Computed values

Q: What does DFT (r2SCAN) give for a neutral Ru_Ti center in RuTiK2O6 [Fm-3m, #225] (vs. pure elements, 40 atoms/cell)?
A: The ΔEf is 6.53 eV.

Task: estimate the DFT (r2SCAN) result for Al2CuCoIr2Ti2 [P-4m2, #115].
Answer: electronic DOS in a window of about ±0.4 eV centered on the Fermi energy 0.470 states/eV per atom, spin polarisation in the vicinity of the Fermi level 33.41 % and maximum atom-resolved spin moment 1.455 Bohr magnetons